At the scalar-relativistic r2SCAN level, the Rb + Sr system (two neutral atoms in free space) (lowest electronic state found, spin-unrestricted) shows a net number of unpaired spins (3.75 Å apart) of 1 and a net number of unpaired spins (4 Å apart) of 1.

At the optB88-vdW//rev-vdW-DF2 level, the reaction Co(iPr-amd)2* + H* → Co(iPr-amd)* + HiPr-amd* on Al/Co-terminated CoAl(110) (HiPr-amd: N,N'-diisopropylacetamidine, iPr-amd: N,N'-diisopropylacetamidinate) (remark: the same calculation in rev-vdW-DF2 missed its lab check; the program warned about an electronic state) shows an activation barrier from the separately adsorbed reactants of 2.36 eV.